DFT results

* clean (100) surface of TiN, reaction Ru(tmm)(CO)3 → Ru(tmm)(CO)2* + CO* (Ru(tmm)(CO)3 = tricarbonyl(trimethylenemethane)ruthenium) at a full inhibitor layer of pyridine (bound by pyridine → C5H4N* + ½ H2; 4.5 per nm²), 1.78 nm² cell: r2SCAN+rVV10 (remark: an unconfirmed saddle; its electronic state is in doubt) Bader charge on the reacting Ti atom in the transition state 1.86 e, Bader charge on the reacting Ru atom in the transition state 0.83 e, Bader charge on the reacting C atom in the transition state 1.19 e
* hydroxylated anatase-phase TiO$_{2}$ (001), terminal OH site density 4.7 per nm², reaction O-Ti(NMe2)3* + H2O → O-Ti(NMe2)2(OH)* + HNMe2 (co-reactant's ligand exchange; following O-H* + Ti(NMe2)4 → O-Ti(NMe2)3* + HNMe2; the grafted Ti is bonded to one O of the surface), 1.28 nm² cell: r2SCAN+rVV10 Bader charge on the reacting Ti atom in the transition state 2.13 e, Bader charge on the reacting N atom in the transition state -1.22 e, Bader charge on the reacting O atom in the transition state -1.22 e, Bader charge on the reacting H atom in the transition state 0.58 e